Simulation summary

We ran r2SCAN on the (100) surface plane of B1 scandium monoantimonide and found that its specific surface energy is 0.59 J m-2. When Gd3FeO6 [Cmc21] is calculated with r2SCAN (remark: the magnetic order is undecided), the largest atom-resolved magnetic moment is 6.86 μB, the magnetization is 0.76 T and the lowest energy among non-FM spin configurations, referenced to FM is -15 meV per magnetic atom.